HfO2(-111) (monoclinic), bare slab with 0.8 HBr per nm² added, recoil ejection of OH from the surface, kick along the outward normal to the group OH as a whole, which has 2 O-Hf bonds to the surface and whose O lies 1.11 Å below the highest atom, 1.31 nm² cell at 0 K, one trajectory after a recoil of 7.527 eV; r²SCAN molecular dynamics; atomic-sphere magnetic moment of the OH group at t = 69.89 fs: 0.53 μB